Computed values

Within DFT-r2SCAN, ZrTe4 (I41/a) is found to have a formation energy per atom of -0.6 eV atom⁻¹.
ZnBe₃Te₄ (P4̄3m) was studied in DFT-HSE06, where its formation energy per atom equals -0.5 eV atom⁻¹.
NdSiS₃ (P2₁/c) was studied in DFT-HSE06, where its formation energy per atom equals -1.5 eV atom⁻¹.
BiTa₃O₉ (P2₁/m) was studied in DFT-r2SCAN, where its formation energy per atom equals -2.8 eV atom⁻¹.
Nd₃HoO₆ (R3̄) was studied in DFT-r2SCAN, where its formation energy per atom equals -3.7 eV atom⁻¹.
Within r2SCAN+rVV10, Ag₂SiTe₂Se (Cmc2₁) is found to have a formation energy per atom of -0.1 eV atom⁻¹.
Within DFT-r2SCAN, GdCu₂O₄ (C2/c) is found to have a formation energy per atom of -1.9 eV atom⁻¹.
AgHg2AlTe4 (I-42m) was studied in DFT-r2SCAN, where its formation energy per atom equals -0.3 eV atom⁻¹.
ZnGaPS (R3m) was studied in HSE06+D3, where its formation energy per atom equals -0.7 eV atom⁻¹.
Lu₁₇Al₆MoO₃₆ (P1) was studied in DFT-r2SCAN, where its formation energy per atom equals -3.6 eV atom⁻¹.
PtTiO₄ (Cmmm) was studied in DFT-HSE06, where its formation energy per atom equals -1.8 eV atom⁻¹.
Within r2SCAN+rVV10, CuC₂N₃H₂ (P1̄) is found to have a formation energy per atom of 0.1 eV atom⁻¹.
Within r2SCAN+rVV10, Ag₃Au₅ (Cmmm) is found to have a formation energy per atom of -0.1 eV atom⁻¹.
Within r2SCAN+rVV10, NiV₂Se₄ (P3̄m1) is found to have a formation energy per atom of -0.7 eV atom⁻¹.
Within DFT-r2SCAN, Zr₁₅RuSi₁₆ (C2) is found to have a formation energy per atom of -0.9 eV atom⁻¹.
Within r2SCAN+rVV10, NbZnGa₂ (P4/mmm) is found to have a formation energy per atom of -0.3 eV atom⁻¹.
Within r2SCAN+rVV10, CaSn₂F₆ (P2₁/c) is found to have a formation energy per atom of -3.0 eV atom⁻¹.
Within r2SCAN+U, Cs3Cu4Hg(SO4)8 (P1) is found to have a formation energy per atom of -1.4 eV atom⁻¹.
YNi₂Ga (P6₃/mmc) was studied in r2SCAN+rVV10, where its formation energy per atom equals -0.5 eV atom⁻¹.
Within DFT-HSE06, ZnNiO₂ (R3̄m) is found to have a formation energy per atom of -1.4 eV atom⁻¹.
ordered In₀.₂₅Al₀.₇₅Sb (P4̄3m) was studied in r2SCAN+rVV10, where its formation energy per atom equals -0.2 eV atom⁻¹.
Within DFT-r2SCAN, CaPo (Fm-3m) is found to have a formation energy per atom of -1.6 eV atom⁻¹.
tantalum trisulphide (C2/m) was studied in r2SCAN+D4, where its formation energy per atom equals -1.0 eV atom⁻¹.
strontium gallium sulfide (Cccm) was studied in r2SCAN+rVV10, where its formation energy per atom equals -1.4 eV atom⁻¹.